First-principles data

Formula; Space group; Case; Theory; Energy relative to the unstrained structure [meV per atom]; Direction-averaged in-plane stress σip (positive for tension) [GPa]
GeSi2N4; Cc, monoclinic; (010) in-plane biaxial strain of -0.5%; GFN1-xTB (tight binding); 0.630; -1.817